CH3CH2C(O)CCHCHC adsorbed on Co(0001) was studied in RPBE//rev-vdW-DF2 (remark: the same calculation in rev-vdW-DF2 missed its lab check), where its formation energy (against CH4(g), H2O(g) and H2(g)) equals 9.73 eV.
Within r2SCAN, an O atom (bonded to 3 In and 1 Zn; 2.61 Å from the defect) at an O vacancy (charge +2; the missing O was bonded to 2 In and 2 Zn; nearest metals Zn at 2.0 Å, Zn at 2.4 Å, In at 2.4 Å, In at 2.7 Å and Zn at 3.0 Å) in amorphous indium gallium zinc oxide with an atomic ratio of In:Ga:Zn = 5:1:6 (remark: not checked against measurements; a learned potential made the glass; without the cell's charged background, about 0.2 eV higher per unit of positive charge; with the core hole its sign may differ) is found to have an initial-state O 1s binding-energy shift (relative to its element's mean in the defect-free film) of 0.42 eV and an initial-state O 1s binding-energy shift (relative to the same atom without the defect) of 0.41 eV.
A pair made of B at a substitutional site and Ni at an interstitial site (B_Si–Ni_i) in diamond cubic elemental silicon (#227) (ground-state structure at each charge state q) was studied in HSE06, where its lowest principal value of the elastic dipole (positive if it expands the crystal) (charge -1, Fermi level at the valence band top) equals -9.2 eV, its middle principal value of the elastic dipole (positive if it expands the crystal) (charge -1, Fermi level at the valence band top) equals -9.2 eV and its highest principal value of the elastic dipole (positive if it expands the crystal) (charge -1, Fermi level at the valence band top) equals -8.6 eV.
(ethylcyclopentadienyl)(pyrrolyl)ruthenium adsorbed on a full inhibitor layer of acetylacetone (enol) (bound by Hacac + NH2* → C5H7O2* + NH3; 3.4 per nm²), less one molecule per cell, on amorphous Si3N4 surface with 4.3 NH2 nm⁻² and 4.3 NH nm⁻² (supercell area of 1.16 nm²) was studied in r²SCAN+rVV10 (remark: one patch of a glass that a learned potential made; the slab has a lower form), where its shortest distance from the molecule's H to an inhibitor's H equals 2.20 Å, its height of the precursor's Ru above the undisturbed layer's top heavy atom equals 0.9 Å and its net Bader charge of the adsorbed molecule equals 0.01 e.
Within PBEsol ΔSCF on HSE06 geometries, an added Sn atom (bonded to 6 O at 1.99 to 2.13 Å; 3.1 Å into the amorphous In3GaZn2O8 from the interface) at Sn on In's site with added H (charge +2; 4.4 Å into the amorphous In3GaZn2O8 from the interface) in a stack of bilayer of a-HfO2 on top of a-In3GaZn2O8 (remark: atoms' shifts narrowly missed their lab check; one small model of the interface) is found to have a core-level Sn 3d5/2 binding energy (from the valence band maximum of amorphous In3GaZn2O8, calibrated to one measured line) of 485.75 eV.
Within RPBE-D3//r²SCAN+rVV10, AlMe3 adsorbed on GaN(0001), with NH2 on three in four of the top Ga atoms and NH3 on the rest (associative (non-dissociative) adsorption at 0.95 nm⁻²) (remark: not checked against measurements; the slab has an unscreened polarization field) is found to have an adsorption energy (against half a free Al2Me6 molecule) of -0.58 eV.
Within ωB97M-V//ωB97X-D3(BJ), gaseous CH3C(CH2)2 (remark: not checked against measurements) is found to have an adiabatic ionization energy of 7.79 eV.
Within rev-vdW-DF2//r²SCAN+rVV10, the reaction Ru(tmm)(CO)3 → Ru(tmm)(CO)2* + CO* (Ru(tmm)(CO)3 = tricarbonyl(trimethylenemethane)ruthenium) at a full inhibitor layer of pyridine (bound by pyridine → C5H4N* + ½ H2; 4.5 per nm²) on bare TiN(100) (1.78 nm² cell) (remark: not checked against measurements; an unconfirmed saddle; its electronic state is in doubt; the top may be a constrained point on the way into the layer) is found to have a transition-state energy (relative to the separated reactants) of 1.47 eV, an activation barrier (from the adsorbed state) of 1.80 eV and a shift of the transition-state energy by the inhibitor (inhibited less uninhibited surface, each at its best site) of 1.77 eV.
Ba-doped, O-deficient tetragonal HfO2 (P42/nmc) with Ba on 3.12% of cation sites and compensating vacancies on 1.56% of O sites (lattice-matched to the polar phase's (001) plane under -1% biaxial strain, own minimum-energy orientation, cation disorder from a single Hf31BaO63 SQS) was studied in PBEsol (remark: the same calculation in r2SCAN+rVV10 missed its lab check; the tetragonal cell is distorted, and is tetragonal only on average), where its energy relative to the polar Pca21 film equals 61.4 meV per formula unit.
Within transition-state theory with Eckart tunneling on ωB97M-V//ωB97X-D3(BJ), the gas-phase abstraction Ir(MeCp)(chd) + H → Ir(cyclo[CH2CHCHCHCHCH])(MeCp) + H2 (chd: 1,3-cyclohexadiene) (remark: not checked against measurements) is found to have a log10 of the reaction probability per collision (100 °C, high-pressure limit) of -4.7, a log10 of the reaction probability per collision (200 °C, high-pressure limit) of -4.3, a log10 of the reaction probability per collision (300 °C, high-pressure limit) of -3.9 and a log10 of the reaction probability per collision (400 °C, high-pressure limit) of -3.7.
Within binary-encounter-Bethe (BEB) theory on Hartree-Fock orbitals with an ωB97M-V threshold, gaseous SiH3(NMe2) (name: (dimethylamino)silane) (remark: not checked against measurements) is found to have a total electron-impact ionization cross section at 70 eV of 11.9 Å², a total electron-impact ionization cross section at 100 eV of 11.5 Å², a total electron-impact ionization cross section at 200 eV of 8.99 Å², a total electron-impact ionization cross section at 500 eV of 5.20 Å² and a total electron-impact ionization cross section at 1000 eV of 3.13 Å².
Within RPBE//rev-vdW-DF2, MoO2(NH)Br2* + H* → MoO2(NH)Br* + HBr* on the Mo/N-terminated β-Mo2N(001) surface (remark: close to its periodic image, so may depend on the cell's size; only an estimate, as no saddle converged) is found to have an activation barrier from the separately adsorbed reactants of 1.92 eV.
chlorine incorporated in place of oxygen in a low-density amorphous InGaZnO4 network (mass density 4.75 g/cm³) (where the host O had bonds of 2.06 Å to Zn and 2.07 and 2.09 Å to In, Fermi level at the bottom of the conduction band, with respect to 1/2 Cl2 and 1/2 O2) was studied in HISS (remark: a learned potential made the glass; not checked against measurements; one site in one model), where its formation energy (charge +1) equals 1.17 eV.
A surface Zr atom (bonded to 6 O; 1.2 Å below the surface's top heavy atom; one of 4 alike) of monoclinic ZrO2(001) hydroxylated to 7.5 bridged OH groups/nm² was studied in r²SCAN+rVV10, where its shortest bond length Zr-O equals 1.96 Å and its longest bond length Zr-O equals 2.22 Å.
HfCp(NMe2)3 adsorbed on 4H-SiC(0001), with one OH on each top Si atom (coverage 1.02 per nm², intact) was studied in ωB97M-V//r²SCAN+rVV10 (remark: not checked against measurements; an idealized termination), where its adsorption energy (negative if bound) equals -0.93 eV.
NMe3 adsorbed on α-cristobalite SiO2(101) with 2.4 OSiMe3 and 2.4 OH per nm² (associative (non-dissociative) adsorption at 0.61 nm⁻²) was studied in ωB97M-V//r²SCAN+rVV10 (remark: not checked against measurements; distant slab atoms move, so it may depend on the cell's size; one of several forms of this termination), where its adsorption energy (negative if bound) equals -0.68 eV.
the gas-phase reaction e + CrOBr3 → CrBr3 + O⁺ + 2e was studied in ωB97M-V//ωB97X-D3(BJ) (remark: not checked against measurements; unsure, as CCSD(T) disagrees), where its thermochemical threshold energy at 0 K equals 17.40 eV.
polar o-ZrO2 with 6.25% of the cations replaced by Ce ((111) film, biaxial strain ε = +3%, one quasi-random cation arrangement in a Zr30Ce2O64 cell) was studied in r²SCAN+rVV10 (remark: not checked against measurements), where its mean static permittivity (at fixed strain) equals 33.6, its static permittivity normal to the film (at fixed strain) equals 34.3, its mean optical permittivity equals 5.15, its static permittivity along the long axis a (at fixed strain) equals 23.3, its static permittivity along b (at fixed strain) equals 34.7 and its static permittivity along the polar axis c (at fixed strain) equals 42.8.
Within r²SCAN-D4//PBE0-D3(BJ), gaseous Cr(PF3)3 (remark: a ground state's spin is unsure) is found to have an energy of the singlet relative to the quintet of -3.3 kJ/mol and an energy of the triplet relative to the quintet of 49.6 kJ/mol.
A Ga atom (bonded to 1 O at 1.90 Å and 3 N at 1.92 to 1.95 Å; 0.9 Å into the GaN from the interface at the Ga face (0001) of GaN) in a stack of GaN(0001)–Al2SiO5 interface structure was studied in PBEsol ΔSCF on HSE06 geometries (remark: atoms' shifts narrowly missed their lab check; one small model of the interface), where its core-level Ga 2p binding-energy shift (relative to the mean line inside the GaN) equals 0.22 eV, its initial-state part of the Ga 2p shift (relative to the mean line inside the GaN) equals -0.02 eV and its final-state (screening) part of the Ga 2p shift (relative to the mean line inside the GaN) equals 0.24 eV.
Within ωB97X-D3(BJ), the vapor-phase conversion of AlCl3 and SiH3 into AlCl2 and SiH3Cl by an abstraction mechanism is found to have an activation entropy at 298 K and 1 bar (from separated reactants, doublet path) of -145.2 J/(mol K) and a zero-point contribution to the activation enthalpy (from separated reactants, doublet path) of 9.2 kJ/mol.
Within PBE0-D3(BJ), the gas-phase reaction Cu(nacnac)(CO) → Cu(nacnac) + CO (nacnac: N,N'-dimethyl-2,4-pentanediiminato) (remark: this method missed its lab check) is found to have a bond dissociation enthalpy at 298 K of 140.9 kJ/mol and a reaction entropy at 298 K and 1 bar of 151 J/(mol K).
Within PBEsol ΔSCF on HSE06+D3(BJ) geometries, a Hf atom (bonded to 6 O at 2.05 to 2.23 Å; 2.4 Å from the defect's centre; 5.5 Å into the amorphous HfO2 from the interface) at an O vacancy (charge +2; 6.1 Å into the amorphous HfO2 from the interface) in a stack of amorphous HfO2/monolayer MoS2 stack (remark: atoms' shifts narrowly missed their lab check; one small model of the interface; includes a wider rearrangement of the stack; the frozen core made Hf's shifts 21% too large in test molecules) is found to have a core-level Hf 4f binding-energy shift (relative to the mean line inside the amorphous HfO2 without the defect) of 0.85 eV, an initial-state part of the Hf 4f shift (relative to the mean line inside the amorphous HfO2 without the defect) of 0.91 eV and a final-state (screening) part of the Hf 4f shift (relative to the mean line inside the amorphous HfO2 without the defect) of -0.06 eV.
gaseous tBuNH2 (name: tert-butylamine) was studied in binary-encounter-Bethe (BEB) theory on Hartree-Fock orbitals with an ωB97M-V threshold, where its peak total electron-impact ionization cross section equals 13.2 Å².